compound, case, theory, remark, electron affinity [eV]
VNICl3, "S substituting for Cl (site 3 of 3) in a sheet, 5.56% S", r²SCAN, doubtful, 6.12